Computed values

HSE06 predicts that In2NiLaSi [Imm2] has a min. optical phonon freq. at Γ (imag. as negative) of 24.66 cm^-1.
WC predicts that SnSi6C [Pm] (-2.25% biaxial strain in the (100) plane, other dimensions held) has an E_strain of 14.85 meV atom⁻¹ and a direction-averaged in-plane stress σ_ip (positive for tension) of -5.998 GPa.
PET-MAD-S 1.6 (machine-learned potential) predicts that Al4N3Sb [Pmm2] has a min. optical phonon freq. at Γ (imag. as negative) of 120.4 cm^-1.
PBEsol predicts that AlZn2Ag [I-4m2] (remark: without LO-TO splitting) has a highest phonon wavenumber at q = 0 (without LO–TO splitting) of 234 cm^-1.